| formula | space group | case | theory | theoretical band-gap energy [eV] | lab value |
|---|---|---|---|---|---|
| (010)-oriented Y$_{2}$Rh$_{2}$Zn surface | #15 | 8.0 Å thick | HSE | 0.00 | - |
| Rb4K2AsP | C2/m | - | HSEsol | 0.49 | - |
| (100)-oriented Sr$_{2}$TaO$_{4}$ surface | #139 | 6.0 Å thick | HSE | 0.00 | - |
| InGaSe$_{2}$ | #123 | - | AM05 | 0.00 | - |
| (10$\bar{1}$0)-oriented BaLa$_{2}$Co surface | #164 | 10.5 Å thick | TASK | 0.00 | - |
| Y$_{4}$AuCu$_{2}$Zn | #166 | - | GGA-PBEsol | 0.00 | - |
| (100)-oriented Sr$_{4}$Au$_{2}$N surface | #139 | 12.6 Å thick | HSE | 0.00 | - |
| (110)-oriented VNiGe surface | #62 | 4.6 Å thick | HSE | 0.00 | - |
| tetragonal Li2TlAsSe4 | I-42m | - | HSE | 1.62 | - |
| (100)-oriented Nb$_{4}$W$_{5}$ surface | #139 | 9.6 Å thick | HSE | 0.00 | - |
| ZnSe | #21 | - | EV93 | 1.18 | ZnSe (F-43m): band gap = 2.69 eV (direct) |
| Y2IrNi | Amm2 | (010) surface, 7.7 Å film | GGA-PBEsol | 0.00 | - |